First-principles data

Task: estimate the r²SCAN + SOC result for In3MgTl3Br8 [R-3m, #166].
Answer: split-off energy Δ_so 0.059 eV, magnitude of the valence-band spin splitting 0.00 meV, coefficient α of the SOC-induced valence-band spin splitting 0.00 eV Å, CB spin splitting 0.00 meV and conduction-band spin-splitting coefficient α 0.00 eV Å

Task: estimate the r²SCAN + SOC result for Ba2SrCaS4 [P2/m].
Answer: split-off energy Δ_so 0.12 eV, magnitude of the valence-band spin splitting 0.00 meV, coefficient α of the SOC-induced valence-band spin splitting 0.00 eV Å, CB spin splitting 0.00 meV and conduction-band spin-splitting coefficient α 0.00 eV Å

Task: estimate the r²SCAN + SOC result for MgSnP2 [I-42d].
Answer: split-off energy Δ_so 0.072 eV, magnitude of the valence-band spin splitting 0.00 meV and CB spin splitting 0.00 meV

Task: estimate the r²SCAN + SOC result for Na4OAt2 [I4/mmm, #139].
Answer: split-off energy Δ_so 0.37 eV, magnitude of the valence-band spin splitting 0.00 meV, coefficient α of the SOC-induced valence-band spin splitting 0.00 eV Å, CB spin splitting 0.00 meV and conduction-band spin-splitting coefficient α 0.00 eV Å

Q: What does r²SCAN + SOC give for PaCsS3 [Pm-3m, #221]?
A: The split-off energy Δ_so is 0.045 eV, the magnitude of the valence-band spin splitting is 0.00 meV, the coefficient α of the SOC-induced valence-band spin splitting is 0.00 eV Å, the CB spin splitting is 0.00 meV and the conduction-band spin-splitting coefficient α is 0.00 eV Å.

Task: estimate the r²SCAN + SOC result for MgTl6I2Br6 [Fm-3m, #225].
Answer: split-off energy Δ_so 0.41 eV, magnitude of the valence-band spin splitting 0.00 meV, coefficient α of the SOC-induced valence-band spin splitting 0.00 eV Å, CB spin splitting 0.00 meV and conduction-band spin-splitting coefficient α 0.00 eV Å

Q: What does r²SCAN + SOC give for cubic TaNaO3?
A: The split-off energy Δ_so is 0.019 eV, the magnitude of the valence-band spin splitting is 0.00 meV, the coefficient α of the SOC-induced valence-band spin splitting is 0.00 eV Å, the conduction-band spin-orbit splitting Δ_SO is 0.45 eV and the CB spin splitting is 0.00 meV.

Q: What does r²SCAN + SOC give for ordered Mg0.5Cd0.5GeAs2 [I-4, #82]?
A: The split-off energy Δ_so is 0.31 eV, the magnitude of the valence-band spin splitting is 3 meV, the coefficient α of the SOC-induced valence-band spin splitting is 0.20 eV Å and the CB spin splitting is 0.00 meV.

Task: estimate the r²SCAN + SOC result for SnBeSb2 [I-42d, #122].
Answer: split-off energy Δ_so 0.66 eV, magnitude of the valence-band spin splitting 5 meV, coefficient α of the SOC-induced valence-band spin splitting 0.48 eV Å and CB spin splitting 5 meV

Task: estimate the r²SCAN + SOC result for ordered LiGaSe1.5S0.5 [C2, #5].
Answer: split-off energy Δ_so 0.33 eV, magnitude of the valence-band spin splitting 4 meV, coefficient α of the SOC-induced valence-band spin splitting 0.14 eV Å, CB spin splitting 0.00 meV and conduction-band spin-splitting coefficient α 0.09 eV Å

Task: estimate the r²SCAN + SOC result for RaSrCaMoO6 [F-43m].
Answer: split-off energy Δ_so 0.018 eV, magnitude of the valence-band spin splitting 0.00 meV and CB spin splitting 0.00 meV

Q: What does r²SCAN + SOC give for rock-salt RbCl [Fm-3m]?
A: The split-off energy Δ_so is 0.13 eV, the magnitude of the valence-band spin splitting is 0.00 meV, the coefficient α of the SOC-induced valence-band spin splitting is 0.00 eV Å, the CB spin splitting is 0.00 meV and the conduction-band spin-splitting coefficient α is 0.00 eV Å.